Mo-Rh-Cu compound MoRh2Cu (space group No. 139) / r2SCAN-L / density of states within about 0.4 eV of the Fermi level 0.631 states/eV per atom
Hf2CSe MAX phase, neutral Se antisite on the C site, 32 atoms per supercell / r2SCAN / density of states within about 0.4 eV of the Fermi level 0.278 states/eV per atom
Sc-Ta-Al compound ScTa2Al4 (space group No. 139) / PBEsol / density of states within about 0.4 eV of the Fermi level 0.477 states/eV per atom
Ca2Rh3P (calcium rhodium phosphide) (space group No. 166) / HSE06 / density of states within about 0.4 eV of the Fermi level 0.358 states/eV per atom
Ti-Pd compound TiPd2 (space group No. 139), Au on the Pd site, 1 in every 18 substituted / r2SCAN / density of states within about 0.4 eV of the Fermi level 0.574 states/eV per atom
Hf3Co4Si4 (space group Immm) / OFR2 / density of states within about 0.4 eV of the Fermi level 0.636 states/eV per atom
CaLaN4 (space group C2), neutral La vacancy, 24-atom cell / r2SCAN+SOC / density of states within about 0.4 eV of the Fermi level 0.436 states/eV per atom
Y6PbGeC2 (space group No. 225) / SCAN / density of states within about 0.4 eV of the Fermi level 0.430 states/eV per atom
Mn3SnN (manganese tin nitride) (space group No. 221) / r2SCAN / density of states within about 0.4 eV of the Fermi level 0.699 states/eV per atom / spin polarisation near the Fermi level -57.66 % / largest spin moment on one atom 3.316 μB; vs measured: Mn3SnN (T1 tetragonal (c/a > 1)): ordered moment 3.5 μB (for Mn, Mn(III) site, approximate, preliminary data, neutron diffraction)
HfNbNiSi2 (hafnium niobium nickel silicide) (space group No. 12), neutral Hf self-interstitial, 30 atoms per supercell / OFR2 / density of states within about 0.4 eV of the Fermi level 0.452 states/eV per atom
La3Al2O7 (lanthanum aluminum oxide) (space group No. 139), K on the La site (9-fold site), 1 in every 12 substituted / PBEsol / density of states within about 0.4 eV of the Fermi level 0.097 states/eV per atom
Ba3ZrRu2O9 (barium zirconium ruthenium oxide) (space group No. 194), Ag on the Ru site, 1 in every 4 substituted / r2SCAN+rVV10 / density of states within about 0.4 eV of the Fermi level 0.476 states/eV per atom
TiW3 (space group R-3m) / PBEsol / density of states within about 0.4 eV of the Fermi level 0.815 states/eV per atom
Ga6N3P2As (space group No. 6), neutral Li interstitial defect, 24 atoms per supercell / rev-vdW-DF2 / density of states within about 0.4 eV of the Fermi level 0.123 states/eV per atom
Ca-Ir-Zn compound CaIr4Zn8 (space group No. 139), neutral Zn vacancy (next to 1 Ca, 4 Ir and 5 Zn), 26 atoms per supercell / PBEsol / density of states within about 0.4 eV of the Fermi level 0.423 states/eV per atom
Rh-Ni-Al compound RhNi3Al4 (space group No. 123), Cu on the Ni site (site 1 of 2), 1 in every 12 substituted / N12 / density of states within about 0.4 eV of the Fermi level 0.434 states/eV per atom
Mn-Ni-Sn compound MnNiSn (space group No. 216), Fe on the Ni site, 1 in every 8 substituted / HSE06 / density of states within about 0.4 eV of the Fermi level 0.407 states/eV per atom / spin polarisation near the Fermi level -17.19 % / net spin moment of the cell 33.61 μB / largest spin moment on one atom 4.136 μB
zincblende manganese mononitride (space group No. 216), Co on the Mn site, 1 in every 16 substituted / LDA (remark: doubtful: the average over energy may be far from the value at the Fermi level itself, and can even change the other way) / density of states within about 0.4 eV of the Fermi level 0.891 states/eV per atom
W-Rh compound WRh3 (space group No. 194), Mg on the W site, 1 in every 6 substituted / vdW-DF2 / density of states within about 0.4 eV of the Fermi level 0.740 states/eV per atom
Ta-W-Mo compound TaW3Mo4 (space group No. 10) / LDA / density of states within about 0.4 eV of the Fermi level 0.504 states/eV per atom
RuIr3O8 (ruthenium iridium oxide) (space group No. 71) / r2SCAN / density of states within about 0.4 eV of the Fermi level 0.463 states/eV per atom
rocksalt tantalum(IV) carbide (space group No. 225), Na on the Ta site, 1 in every 27 substituted / HSE06 / density of states within about 0.4 eV of the Fermi level 0.225 states/eV per atom
Ti-Zn-Ga compound Ti4ZnGa11 (space group No. 99), Nb on the Ti site (site 3 of 4), Nb doping level: 25% / PBEsol / density of states within about 0.4 eV of the Fermi level 0.296 states/eV per atom
Ba2CuAuO4 (space group P4/mmm), neutral Cu vacancy, 32-atom cell / HSE06 / density of states within about 0.4 eV of the Fermi level 0.332 states/eV per atom / spin polarisation near the Fermi level -93.92 % / largest spin moment on one atom 0.690 μB
TaWV2S8 (space group Pmm2), neutral Ta-on-V antisite (site 2 of 2), 24-atom cell / rVV10 / density of states within about 0.4 eV of the Fermi level 0.459 states/eV per atom / spin polarisation near the Fermi level -10.13 % / net spin moment of the cell 3.608 μB / largest spin moment on one atom 1.036 μB
CuI3 (space group P-1), neutral I vacancy (site 1 of 3), 32-atom cell / HSE06 / density of states within about 0.4 eV of the Fermi level 0.413 states/eV per atom
Sc-Ni-Cu compound ScNiCu (space group No. 107) / SG4 / density of states within about 0.4 eV of the Fermi level 0.707 states/eV per atom
Nb2Fe3Co (space group P63/mmc), Cu substituting for Fe, 1 in 18 / r2SCAN+rVV10 / density of states within about 0.4 eV of the Fermi level 1.043 states/eV per atom / spin polarisation near the Fermi level 9.35 % / net spin moment of the cell 49.33 μB / largest spin moment on one atom 2.643 μB
W8Ge2GaSi13 (space group No. 8), pair arrangement: intermediate / r2SCAN+SOC / density of states within about 0.4 eV of the Fermi level 0.191 states/eV per atom
Ba3Sc2HfO9 (space group P-3m1), neutral Ba vacancy (site 1 of 2), 30-atom cell / r2SCAN / density of states within about 0.4 eV of the Fermi level 0.938 states/eV per atom
Sr-Ru-Ir-Ga compound SrRu2IrGa4 (space group No. 166), neutral Sr self-interstitial, 32 atoms per supercell / HISS / density of states within about 0.4 eV of the Fermi level 0.359 states/eV per atom
Fe13Ge3 (space group Pm-3m), Mo substituting for Ge, 1 in 6 / r2SCAN+rVV10 (remark: doubtful) / density of states within about 0.4 eV of the Fermi level 0.613 states/eV per atom / spin polarisation near the Fermi level -37.72 % / net spin moment of the cell 64.68 μB / largest spin moment on one atom 2.885 μB